crystal  space group  theory  calculated band gap [eV]
BeNb2O4  Pmc21  GGA-PBE  1.07
orthorhombic NaReO4  Cmcm, no. 63  DD-r²SCANH with spin-orbit coupling  8.12